Calculations on As3Cu4KO12 (C2/c) with r2SCAN+U yield a shortest As–O distance of 1.68 angstrom, a shortest Cu–O distance of 1.92 angstrom and a shortest K–O distance of 2.65 angstrom.
Calculations on GePtTe (Pmn2_1) with r2SCAN yield a shortest Pt–Ge distance of 2.50 angstrom and a shortest Pt–Te distance of 2.68 angstrom.
With r2SCAN, we obtain for Pd4Cu5Ge (P-1) a shortest Pd–Ge distance of 2.48 angstrom and a nearest-neighbour Cu–Cu distance of 2.56 angstrom.
Calculations on MgMn2O9P2 (Pnma) with r2SCAN+U yield a shortest P–O distance of 1.50 angstrom, a shortest Mn–O distance of 1.87 angstrom and a shortest Mg–O distance of 2.02 angstrom.